{"compound": "Ru3Si", "space_group": "No. 62", "method": "DFT (r2SCAN)", "V/N [Å³/atom]": 13.3}
{"compound": "MgNb3Fe8", "space_group": "No. 156", "system": "double counting: fixed, bands: pbesol, kelvin: 600", "method": "PBEsol+DMFT at 600 K with a fixed double counting", "share of the density of states projected onto magnetic ions at the poorer gap edge in dynamical mean-field theory (0 if there is no gap or a wide band sets it) [%]": 0.00}
{"compound": "WNiRu", "space_group": "No. 11", "method": "DFT (r2SCAN)", "formation energy [eV/atom]": -0.02}
{"compound": "BiInO3", "space_group": "Pnma", "system": "(121) surface", "method": "DFT (r2SCAN)", "remark": "perhaps lowered by a distortion", "E_surf [J m-2]": 0.92}
{"compound": "TaNSe", "space_group": "No. 59", "method": "B3LYP", "calculated minimum direct band gap [eV]": 1.18, "calculated band gap including spin-orbit coupling [eV]": 1.20, "ρ_calc [g/cc]": 4.86, "signed distance to the hull of all other phases (positive above) [meV per atom]": -34}
{"compound": "ScMgAsTe", "space_group": "No. 62", "method": "r²SCAN+rVV10", "formation energy [eV/atom]": -1.23}
{"compound": "Zn3O2S", "space_group": "Cc", "method": "r²SCAN+rVV10", "formation energy [eV/atom]": -1.37}
{"compound": "Sc4BN5", "space_group": "No. 4", "method": "DFT (r2SCAN)", "calculated band-gap energy [eV]": 0.76}
{"compound": "ZrTaV2Se6", "space_group": "P63", "method": "r²SCAN+rVV10", "formation energy [eV/atom]": -1.17}
{"compound": "Ca2SnSiTe6", "space_group": "No. 55", "method": "DFT (r2SCAN)", "calculated band-gap energy [eV]": 0.52}
{"compound": "GaRuO3", "space_group": "No. 164", "method": "DFT (r2SCAN)", "saturation magnetization [T]": 0.00, "Fermi-level spin polarization magnitude [%]": 0.00}
{"compound": "ScNiCuGa", "space_group": "No. 216", "system": "(210)-oriented surface, spin-paired calculation", "method": "DFT (r2SCAN)", "E_surf [J m-2]": 1.67}